Simulation summary

With MACE-MPA-0 (machine-learned potential), we obtain for LiMgOs2O6 in R32 an elastic-constant Debye temperature TD of 398.2 K.
Calculations on a sheet of epsilon-InSe in P-6m2 (1 layer) with PET-MAD-S 1.6+D3(BJ) (machine-learned potential) yield a cleavage energy Ecl of 0.29 J/m2.
Calculations on the (010) surface of WMoGeSi3 in Amm2 (6.8 Å film) with DFT (LDA) yield a N(E) within ~0.2 eV of EF of 0.749 states/eV per atom.
With DFT (LDA), we obtain for a (111) slab of cubic diamond (C) (10.3 Å film with H-terminated surfaces) a VBM depth below vacuum of 3.85 eV.
With DFT-PBEsol, we obtain for P substituting for Se (next to 3 W) in TaWSe4 in P-6m2 (1 in 16) (remark: doubtful: it includes the strain energy of another functional's geometry) a substitution energy of 1.13 eV.
With DFT-PBE, we obtain for As substituting for Se in AgCrSSe in R3m (1 in 7) a cell length a of 3.630 Å, a c of 20.86 Å, a mean dopant–neighbour distance over the 6 closest atoms of 2.573 Å and a relative change in volume per atom of -0.556 %.
With DFT (LDA), we obtain for the ordered SrZr₀.₅Ti₀.₅O₃ (100) surface in I4/m, #87 (t_film = 8.3 Å) a VBM depth below vacuum of 6.40 eV.
With PET-MAD-S 1.6 (machine-learned potential), we obtain for the Li₂PtF₆ (001) surface in P4₂/mnm, #136 (t_film = 4.6 Å) a surface formation energy of 0.43 J/m2.
Calculations on Na₄TiSnO₆ in C2, #5 with MACE-MPA-0 (machine-learned potential) yield a vt (polycrystal) of 3.602 km/s and an elastic-constant Debye temperature TD of 518.5 K.
Calculations on the Mg₂CdZn₃O₆ (101̄0) surface in P31m, #157 (t_film = 9.9 Å) with DFT-PBEsol yield a surface formation energy of 1.17 J/m2.
With DFT-PBE, we obtain for the alpha-MoSi₂ (001) surface in I4/mmm, #139 (t_film = 7.8 Å) a WF of 4.43 eV. Measurements on MoSi2 (I4/mmm) find a work function of 4.73 eV.
With DFT-PBEsol, we obtain for the Sc₂O₃ (112̄0) surface in R3̄, #148 (t_film = 10.7 Å) a surface formation energy of 1.41 J/m2.
With DFT-PBEsol, we obtain for Mn2V2O7 in C2/m an E_f of -2.09 eV atom⁻¹.
Calculations on a neutral N vacancy (site 4 of 4) in Ti7NbN8 in C2/m (32-atom cell) with DFT-PBEsol yield a N(E) within ~0.4 eV of EF of 0.419 states/eV per atom.
Calculations on a neutral arsenic vacancy (VAs) (site 4 of 4) in ordered Ga₀.₇₅Al₀.₂₅As in P3m1, #156 (32-atom supercell, referenced to the pure elements) with DFT-r2SCAN yield a formation energy of 3.52 eV.
With DFT-PBEsol, we obtain for the In₂AlP₃ (112̄0) surface in P3m1, #156 (t_film = 4.1 Å) an average nearest-neighbor distance of 2.394 Å, an extent of the slab's atomic coordinates along the surface normal of 2.656 Å and a minimum nearest-neighbour distance of 2.297 Å.
Calculations on the PbSnSSe (112̄0) surface in R3m, #160 (t_film = 4.3 Å) with DFT-PBE yield a surface formation energy of 0.13 J/m2.
With HSE06@PBE, we obtain for a sheet of WSSe in P3m1 (3 layers) (remark: doubtful) a VBM depth below vacuum of 5.87 eV.
With DFT-PBEsol, we obtain for the MoGeSi (110) surface in I4mm, #107 (t_film = 9.2 Å) a surface formation energy of 2.18 J/m2.
Calculations on Ga₃AlIn₂N₆ in P31m, #157 with SevenNet-l3i5 (machine-learned potential) yield an average volume per atom of 12.9 Å3/atom.
Calculations on a phosphorus substitutional on selenium (PSe) (next to 6 Bi) in Bi₃InS₃Se₃ in Cm, #8 (1-in-9 replacement) with DFT-HSE06 (remark: doubtful) yield a total magnetization of the cell of 0.500 μ_B and a max. atomic spin moment ms of 0.077 μ_B.
With HSE06@PBE, we obtain for a 2D form of ordered InSbSe₁.₅Te₁.₅ in Cm, #8 (1 monolayer) a calculated min. direct gap of 1.324 eV.
With GFN1-xTB (tight binding), we obtain for a chlorine substitutional on sulfur (ClS) (site 2 of 7) in ordered MoS₁.₇₅Se₀.₂₅ in Cm, #8 (7.14% Cl substitution) a calculated electronic gap between occupied and empty levels of 0.000 eV.
With DFT-PBEsol, we obtain for MnHgSeTe in P3m1 (remark: not the ground state) a calculated energy band gap of 0.00 eV.